DFT results

- amorphous SiO$_2$ with 4.1 OH/nm², reaction O-H* + Zr(NMe2)4 → O-Zr(NMe2)3* + HNMe2 (Zr(NMe2)4 = tetrakis(dimethylamido)zirconium) at a full inhibitor layer of bis(dimethylamino)dimethylsilane (bound by SiMe2(NMe2)2 + H* → SiC4H12N* + C2H7N; 2.1 per nm²), supercell area 1.45 nm², p$_{gas}$ = 10 Pa: transition-state theory on r2SCAN+rVV10 (remark: not checked against measurements; one patch of a glass that a learned potential made; the slab has a lower form; with estimated vibrations) activation energy for reaction out of the adsorbed state from the Arrhenius equation at 250 °C 0.48 eV, log10 of the prefactor of the reaction from the adsorbed state in s⁻¹ at 250 °C 10.0, log10(k/s⁻¹) from the adsorbed state at 250 °C 5.4, lg(k$_{rev}$/s⁻¹), T = 250 °C 3.5, log10 of the reaction probability per surface collision at 250 °C -7.7